Calculations on C8H10O4 [P-1] with r2SCAN+rVV10 yield a calculated energy gap of 2.64 eV.
With HSE06, we obtain for C10H7FN2O2 [P21] a calculated energy gap of 3.22 eV.